| crystal | symmetry | system | method | result |
|---|---|---|---|---|
| Ga24MoB7N32 | P1 | - | HSE06 hybrid DFT | theoretical bandgap energy 2.53 eV |
| Ga2Rh5Y3 | P4/mbm | - | r2SCAN meta-GGA | Wulff shape elongation 1; equilibrium morphology flatness 1.021; weighted surface energy γ̄ (Wulff shape) 1.52 J/m²; formation energy of a 5-nanometer particle -0.658 eV atom⁻¹; sphericity of the Wulff shape 0.96 |
| chalcopyrite GaCuS2 | - | (102) slab | r2SCAN meta-GGA | γ_surf 0.61 J/m² |
| eta2-AlCu | - | (010) slab | DFT (PBEsol) | γ_surf 1.43 J/m² |
| MgZr2O5 | Cmcm | - | DD-r²SCANH with spin-orbit coupling | theoretical bandgap energy 7.38 eV |
| Rh5LaP2 | Immm | - | r2SCAN meta-GGA | crystal density 9.45 g cm⁻³; energy above the lowest-energy combination of other phases 1 meV per atom; cohesive energy (E_coh) 5.66 eV atom⁻¹; electronic DOS g(E_F) 0.56 per eV per atom |
| Cd2HgO3 | R-3m | - | DD-r²SCANH with spin-orbit coupling | theoretical bandgap energy 1.76 eV |
| Ti3Mn2O8 | C2/m | (100) slab | r2SCAN meta-GGA | γ_surf 0.67 J/m² |
| VZr36Ge17N18 | P-6m2 | - | r2SCAN meta-GGA | E_f -1.25 eV atom⁻¹ |
| MoBa16Te7O40 | P-1 | - | r²SCANh | V/N 15.8 Å³ per atom |
| AgTl4Br4F | Immm | - | HSE06+D3 | E_f -0.90 eV atom⁻¹ |
| InPdGd | Pnma | - | r2SCAN meta-GGA | E_f -0.83 eV atom⁻¹ |
| TiAlFeO5 | C2/m | - | r²SCAN+U | crystal density 4.04 g cm⁻³; energy above the lowest-energy combination of other phases 36 meV per atom |
| TiHf3Ba4O12 | Im-3m | (411) slab | r²SCAN+rVV10 | γ_surf 1.51 J/m² |
| B2 ZnMn | Pm-3m | - | OFR2 | E_f 0.02 eV atom⁻¹ |
| BaTeSe2 | Pm | - | r²SCAN+rVV10 | V/N 31.3 Å³ per atom |